Computed values

| formula | space group | system | functional | calculated direct band gap [eV] | lab value |
|---|---|---|---|---|---|
| SrAg6F8 | R-3 | - | HSEsol | 2.410 | - |
| MgHg2ZnTe4 | Pmm2 | -3% axial strain along [001] at fixed cross-section | TASK | 1.429 | - |
| C4H12P10S8 | P-1 | at 2 GPa | HSEsol | 0.997 | - |
| CuAlS2 | P63/mmc | - | rSCAN | 2.070 | CuAlS2 (chalcopyrite, I-42d): band gap = 3.49 eV (300 K, direct, electroreflectance) |